According to DFT (r2SCAN), orthorhombic ZnSiN2 (Pna21) (-1% biaxial strain in the (001) plane) has a longest Zn bond length in the first coordination shell of 2.041 Å and a strain perpendicular to the (001) plane of 0.465 %.